Calculated properties

When CaIrPtSiGe [P21/m, monoclinic] (2/2 superlattice) is calculated with r2SCAN meta-GGA, the average distance between Si and its 4 nearest neighbours is 2.425 Å and the average distance between Ge and its 4 nearest neighbours is 2.488 Å.